DFT results

We ran HSE06 on C17H13CuN3O6 in C2 and found that its calculated layer band gap is 3.28 eV.

We ran HSE06 on SnMg₂SiP₄ (0 0 1) in No. 82 (half a plane of P termination above MgSi, from the bulk band edges) and found that its ionization potential is 6.25 eV.

When the (10-11) surface of NaLuS2 in R-3m (ending in half a plane of Na over S) is calculated with r2SCAN, the outer atoms move out from slab middle (Na) is -0.19 Å.

When Pt_{Ga} in β-Ga₂O₃ (Wyckoff position 4i (0.34, 0, 0.19), at the chemical potential limit that most favours the defect) is calculated with r2SCAN with HSE06 band edges (remark: further charges may be stable), the formation energy with Fermi level at valence band top (charge +2) is -2.39 eV, the formation energy with Fermi level at valence band top (charge +1) is -1.85 eV and the formation energy with Fermi level at valence band top (charge -1) is 5.86 eV.

When wurtzite-kesterite ZnAg₂SiS₄ (0 1 1) (half a plane of Ag termination above Ag and S, from the bulk band edges) is calculated with r2SCAN, the electron affinity is 3.60 eV.

We ran DD-RSH-CAM on V_{Mg} in double perovskite PtMgLa₂O₆ (remark: further charges may be stable) and found that its transition level above valence band (-1/-2) is 0.87 eV and its transition level below conduction band (-1/-2) is 4.17 eV.

When Nb on Zr's site next to Sc on Zr's site in monoclinic ZrO2 in P21/c is calculated with HSE06, the binding energy (positive if they attract) (Nb_Zr(+1) + Sc_Zr(0) → Nb_Zr–Sc_Zr(+1)) is 0.10 eV, the binding energy (positive if they attract) (Nb_Zr(+1) + Sc_Zr(-1) → Nb_Zr–Sc_Zr(0)) is 0.27 eV, the binding energy (positive if they attract) (Nb_Zr(0) + Sc_Zr(-1) → Nb_Zr–Sc_Zr(-1)) is 0.04 eV and the binding energy (positive if they attract) (Nb_Zr(-1) + Sc_Zr(-1) → Nb_Zr–Sc_Zr(-2)) is -0.15 eV.

When Ta on Cu's site in Rb2CuTaSe4 in Fddd is calculated with HSE06, the transition level above valence band (+1/0) is 1.14 eV and the transition level below conduction band (+1/0) is 1.77 eV.

When Ca on Ta's site in Ca4Ta2O9 in P21/c (site 4e at 0.33 0.51 0.16, in the growth that favours it most) is calculated with r2SCAN with HSE06 band edges, the formation energy with Fermi level in mid gap is 1.92 eV.

When NiLiCl₄ in No. 2 is calculated with r2SCAN+U+rVV10, the energy above hull is 102 meV/atom and the density is 2.92 g/cm³.

We ran r2SCAN on B1 RbF (2 1 0) (RbF termination above RbF) and found that its filled surface states above valence top is 0.39 eV and its tensile surface stress averaged over directions is 0.2 N/m.

We ran r2SCAN with HSE06 band edges on interstitial Mg in dolomite CaMg(CO3)2 in R-3 (remark: further charges may be stable) and found that its emission width at 300 K (electron capture at charge +2) is 0.99 eV.

We ran r2SCAN on the (011) surface of BeSiAsP in I212121 (ending in half a plane of As over Be, from the bulk band edges) and found that its electron affinity is 3.83 eV.

We ran r2SCAN+rVV10 with HSE06 band edges on V_{Ba} in AuLaBaSeS₂ in No. 63 and found that its unpaired electrons (charge -1) is 1 and its unpaired electrons (charge -2) is 0.00.

When Wᵢ diffusion in GaSb (q=0) is calculated with HSE06 (remark: At the highest saddle the closed shell isn't the lowest electronic state; If the spin changes on the way, to 2 unpaired electrons, the barrier in r2SCAN in the smaller cell could be as low as 1.24 eV; In r2SCAN, in the smaller cell, this record's own spin lies at only 1.50 eV at the highest saddle of the path with 2 unpaired electrons; If the spin changes on the way, to 4 unpaired electrons, the barrier in HSE06 could be as low as 1.10 eV), the migration barrier (in all three dimensions) is 1.88 eV.

When Cd_{Te} in BeCd₃Te₄ in No. 121 (in the growth limit that most favours this defect) is calculated with r2SCAN+rVV10 with HSE06 band edges, the formation energy with Fermi level at valence band top (charge +2) is 0.53 eV, the formation energy with Fermi level at valence band top (charge +1) is 1.41 eV, the formation energy with Fermi level at valence band top (charge 0) is 2.34 eV, the formation energy with Fermi level at valence band top (charge -1) is 3.87 eV, the formation energy with Fermi level at valence band top (charge -2) is 5.87 eV and the formation energy with Fermi level at valence band top (charge -3) is 8.92 eV.